Calculated properties

With r2SCAN+rVV10, we obtain for a shorted capacitor of polar (Pca21) Hf0.5Zr0.5O2 (001) between Mo(110) electrodes (8 cation planes thick, ordered alloy, bcc Mo strained to fit the film, abrupt single-domain model, polarization counted from cubic fluorite, with Sr in place of all the outermost cations and 1 O removed for each outermost cation at its top interface, polarized away from the top interface) (remark: the same calculation in HSE06 missed its lab check) an electron barrier (interface that the polarization points away from) of 2.23 eV, an electron barrier (interface that the polarization points toward) of 1.51 eV, a hole barrier (interface that the polarization points away from) of 2.38 eV and a hole barrier (interface that the polarization points toward) of 3.10 eV.
Calculations on AlI₃* dissociation to AlI₂* and I* on the Al/Rh-terminated RhAl(110) surface at a preadsorbed PF₃ coverage of 3.0 nm⁻² (cell cross-section 1.01 nm^2) with harmonic transition-state theory on rev-vdW-DF2 (remark: this method missed its lab check on clean surfaces' barriers; a bond is so stretched that an adsorbate may be little more than its pieces; an adsorbed state may be short-lived; it may split as it lands; the layer rearranges into a higher form than its reference, and a lower one may exist; no saddle, as the path falls straight to the products; may be too fast, as any rise to the separated fragments isn't counted) yield a log10 of the forward rate constant in s⁻¹ (200 °C) of 10.5, a log10 of the forward rate constant in s⁻¹ (300 °C) of 10.9 and a log10 of the forward rate constant in s⁻¹ (400 °C) of 11.1.
Calculations on Nb in place of one Rh atom 4.0 Å below the Rh(110) surface with rev-vdW-DF2 (remark: this method missed its lab check on pure metals) yield a substitution energy (Nb taken from solid Nb, Rh returned to solid Rh) of -2.00 eV and a segregation energy (from the like site 5.2 Å deep, negative if this site is favored) of -0.11 eV.
Calculations on the reaction Si-H* + Ti(C5Me5)(OMe)3 → Si-Ti(C5Me5)(OMe)2* + MeOH (ligand exchange on a hydrogen-ended surface) on Si(100)-(2×1), with one H on each dimer atom (1.18 nm² cell) with transition-state theory on r2SCAN+rVV10 (remark: not checked against measurements; the products lie above the transition state; the saddle may be that of another motion) yield a log10 of the rate constant of crossing the barrier in s⁻¹ (from the adsorbed state, 100 °C) of -4.6, a log10 of the rate constant of crossing the barrier in s⁻¹ (from the adsorbed state, 200 °C) of -1.0, a log10 of the rate constant of crossing the barrier in s⁻¹ (from the adsorbed state, 300 °C) of 1.4 and a log10 of the rate constant of crossing the barrier in s⁻¹ (from the adsorbed state, 400 °C) of 3.1.
Calculations on an O atom (bonded to 4 Zn at 1.96 to 2.06 Å) (the lower in coupling of 2 such) in a-GaZnO (Ga:Zn = 1:5) (quenched structure 5, no defects) with DFT-r2SCAN (remark: such values missed their lab check; a learned potential made the glass) yield a quadrupole coupling C_Q of ¹⁷O of 2.15 MHz and a field-gradient asymmetry η of 0.57.
Calculations on boundary diffusion of In in hcp Ru along the (112̄2)[11̄00] symmetric tilt boundary with DFT-PBEsol (remark: the same calculation in r2SCAN missed its lab check) yield a segregation energy from its most stable site in bulk Ru (negative if bound) of -0.61 eV.
With DFT (LDA), we obtain for an α-In2Se3-type monolayer of In2SSe2 (Se-In-S-In-Se from the bottom) (uniform polarization reversal at fixed lattice) (remark: not checked against measurements) a switching barrier of 54.17 meV per 5-atom cell.
With DFT-r2SCAN, we obtain for a silver substitutional on aluminum (Ag_Al) in AlN (M_tot = 3 μ_B at q = +1, M_tot = 2 μ_B at q = 0) (remark: such values missed their lab check) a relaxation energy (charge +1, from the geometry of charge 0) of 0.44 eV, a Huang Rhys factor (charge +1, from the geometry of charge 0) of 7.8, an effective phonon energy (charge +1, along the +1/0 configuration coordinate) of 39 meV, a relaxation energy (charge 0, from the geometry of charge +1) of 0.45 eV, a Huang Rhys factor (charge 0, from the geometry of charge +1) of 7.9 and an effective phonon energy (charge 0, along the +1/0 configuration coordinate) of 42 meV.
Calculations on C2H6 adsorbed on amorphous HfO2 with 6.7 F per nm² (coverage 0.84 per nm², intact) with RPBE-D3//r2SCAN+rVV10 (remark: not checked against measurements; one small patch, and a learned potential made the glass; the surface is metastable, as it has a lower form) yield an adsorption energy (negative if bound) of -0.43 eV.
Calculations on a hafnium substitutional on magnesium (Hf_Mg) in MgO (charge +1, spin 1/2, about D4h symmetry, nucleus: O with 6 Mg at 2.08 to 2.11 Å, 4.71 Å from the atom with the most spin, mean of 8 alike) with DFT-HSE06 yield a principal ¹⁷O hyperfine value (smallest in size) of -1.12 MHz, a principal ¹⁷O hyperfine value (middle in size) of -1.15 MHz, a principal ¹⁷O hyperfine value (largest in size) of -1.75 MHz and a core-polarization part of the isotropic ¹⁷O hyperfine coupling of 0.06 MHz.
Calculations on the carbon–fluorine complex (C_Si–Fᵢ) in quartz (SiO₂) (P3₂21) (M_tot = 1 μ_B at q = -2, M_tot = 0 μ_B at q = -3) with DFT-r2SCAN (remark: it has rearranged away from the named sites; the pair isn't bound at some charges; an unsure charge correction; such values missed their lab check) yield a relaxation energy (charge -2, from the geometry of charge -3) of 2.94 eV.
With DD-r2SCAN, we obtain for a carbon substitutional on silicon (C_Si) in β-Si₃N₄ (M_tot = 0 μ_B at q = -2, M_tot = 1 μ_B at q = -3) (remark: one charge is never the lowest (negative U); one vibration describes it poorly; such values missed their lab check) a Huang Rhys factor (charge -2, from the geometry of charge -3) of 28, an effective phonon energy (charge -2, along the -2/-3 configuration coordinate) of 60 meV, an effective phonon energy (charge -3, along the -2/-3 configuration coordinate) of 56 meV and an emission width at 0 K (hole capture at charge -3) of 0.42 eV.
With DD-r2SCAN, we obtain for the boron–scandium complex (B_Si–Sc_Si) in 4H-SiC (lowest-energy configuration for each charge state) (remark: not checked against measurements) a lowest principal value of the elastic dipole (positive if it expands the crystal) (charge 0) of -13.2 eV, a middle principal value of the elastic dipole (positive if it expands the crystal) (charge 0) of 1.1 eV and a highest principal value of the elastic dipole (positive if it expands the crystal) (charge 0) of 11.8 eV.
With DFT-r2SCAN, we obtain for the aluminum–vacancy complex (Al_Ge–V_O) in quartz-type GeO₂ (lowest-energy configuration for each charge state) (remark: the pair may not be bound; not checked against measurements) a relaxation volume (charge -1, Fermi level at the valence band top) of -2.2 Å³, a relaxation volume (charge -1, Fermi level at the conduction band bottom) of -8.9 Å³, a slope of the formation energy with tensile biaxial strain in the (001) plane (charge -1, Fermi level at the valence band top) of -15 meV/%, a slope of the formation energy with tensile strain under uniaxial stress along [100] (charge -1, Fermi level at the valence band top, minimum over orientations) of -17 meV/% and a slope of the formation energy with tensile strain under uniaxial stress along [100] (charge -1, Fermi level at the valence band top, maximum over orientations) of 6 meV/%.
Calculations on a bilayer of GaSe-type Ga2SSe (Se-Ga-Ga-S from the bottom) on GaS in AbbA AccA stacking (site order bottom to top, uppercase = anion, coherently strained layers) with DFT (LDA) (remark: not checked against measurements) yield an energy relative to AbbA BaaB stacking of 50.85 meV per unit cell, an interlayer spacing between the facing atomic planes of 3.771 Å and an electrostatic potential step (vacuum above minus below) of -228.5 mV.
With DFT-HSE06, we obtain for a tellurium substitutional on oxygen (Te_O) in cubic In₂O₃ (spin-polarized, total moment 1 μB at charge state +3 and 0 μB at charge state +2, not the lowest-energy structure but a metastable one at charge state +3) (remark: it has rearranged away from the named sites; one charge is never the lowest (negative U); the host also self-traps holes; such energies were too low in their lab check) a vertical photoionization energy (hole release from charge +3) of 1.83 eV.
Calculations on the reaction Ta((CH3)3CN)(N(CH3)2)* → Ta(N(CH3)2)* + (CH3)3CN* on Al-terminated Al3Ta(110) precovered with 17.2 Al per nm² (1.4 nm² cell) with harmonic transition-state theory on RPBE//rev-vdW-DF2 (remark: the surface itself rearranges; the barrier may be too high, as the path starts above the reactants' lowest state; the saddle has no imaginary mode on a rigid slab; a lower path, on which other bonds change too, may exist) yield a log10 of the forward rate constant in s⁻¹ (200 °C) of 4.6, a log10 of the forward rate constant in s⁻¹ (300 °C) of 6.0 and a log10 of the forward rate constant in s⁻¹ (400 °C) of 6.9.
With PBEsol (partly with r2SCAN force constants) + T-matrix and Boltzmann transport, we obtain for a boron substitutional on oxygen (B_O) in ZnO (defect charge +3, off-center B resembling an interstitial next to a vacancy, scattering by free carriers excluded, 1e20 defects per cm³) (remark: the same calculation in r2SCAN missed its lab check on dopants that give free carriers; the defect's scattering is probably a little low; from a small supercell, whose images affect the defect strongly; the longest shear waves are probably too slow; the force constants are rough) a mean phonon-defect scattering rate (0.5 THz) of 0.30 ns⁻¹ and a mean phonon-defect scattering rate (1 THz) of 4.7 ns⁻¹.
Calculations on an Al atom (bonded to 1 H at 1.64 Å and 3 O at 1.74 to 1.78 Å; bonded to the added H; 0.2 Å into the amorphous Al2O3 from the interface) at an O vacancy with added H (charge -1; 0.3 Å into the amorphous HfO2 from the interface) in a stack of a-HfO₂-coated a-Al₂O₃ with r2SCAN ΔSCF on HSE06 geometries (remark: atoms' shifts narrowly missed their lab check; one small model of the interface; includes a wider rearrangement of the stack; the frozen core made Al's shifts 12% off in test molecules) yield a core-level Al 2p binding-energy shift (relative to the mean line inside the amorphous Al2O3 without the defect) of -0.42 eV.
Calculations on a Si DB backed by three C atoms near the 4H-SiC(112̄0)/SiO₂ interface (0.8 Å into the 4H-SiC from interface 1, total charge 0, reaction: Si-H + H2O → Si-OH + H2) with DFT-HSE06 (remark: one path at one site in one model; the reactants have a lower arrangement; not checked against measurements) yield an energy of the initial state relative to the neutral passivated site alone and H2O in the gas of 0.01 eV.
With DFT-PBEsol, we obtain for the band of the antisymmetric deformation of CH3 bonded to Mo and Si (the higher in wavenumber of 2 such; 2 modes per cell) at the reacting site after the step SiHMe3 → SiMe3* + H* on uncovered (110) face of molybdenum (supercell cross-section 1.1 nm²) (remark: such values missed their lab check in r2SCAN+rVV10; the product may have lower forms) a harmonic wavenumber (intensity-weighted mean) of 1404 cm-1.
Calculations on diffusion of Ti within the plane of the Σ3 (112)/[11̄0] symmetric tilt GB of FCC Cu with DFT-PBEsol (remark: the same calculation in r2SCAN missed its lab check) yield a segregation energy from its most stable site in bulk Cu (negative if bound) of -0.20 eV.
With PBEsol on HSE06 geometries, we obtain for Li on Ga's site next to Mn on Ga's site in wurtzite GaN (P63mc) (charge -2, spin 2, about Cs symmetry, nucleus: Ga with 4 N at 1.93 to 1.96 Å, 3.23 Å from the atom with the most spin, mean of 2 alike) a quadrupole coupling eQVzz/h of ⁶⁹Ga of -6.41 MHz and a net spin on the atom (in its Voronoi cell) of 0.011 electrons.
With r2SCAN+rVV10, we obtain for one Kr atom in vitreous MgSiO₃ (energetically preferred site in one glass model, centered 2.69 Å from the nearest atom of the unperturbed network, closest approach Kr–O at 2.85 Å, guest at rest) (remark: a learned potential made the glass; bonds of the glass change; counted from a lower form of the glass) a harmonic wavenumber of the guest with the glass held still (highest mode) of 120 cm-1, a harmonic wavenumber of the guest with the glass held still (2nd highest mode) of 70 cm-1 and a harmonic wavenumber of the guest with the glass held still (3rd highest mode) of 30 cm-1.